First-principles data

Crystal, Symmetry, Theory, Result
NaSi2BO6, P1, DD-r²SCANH, computed band gap 9.76 eV
CaMgPt2, "P63/mmc, No. 194", r2SCAN, magnetization M 0.00 μ_B/atom
Co9O, P-3m1, PBE, highest magnetic moment on any atom 1.79 μ_B; μ_0M_s 1.41 T; unsigned degree of spin polarisation at EF 59 %; energy of the lowest non-ferromagnetic order relative to the ferromagnetic state 31 meV per magnetic atom
Na3Fe2O2S2, C2/c, r2SCAN, magnetization M 0.00 μ_B/atom